TASK run on CTe2 (Pbcn), at 1.5 GPa finished: hole mass (harmonic mean over directions) = 0.295 m_e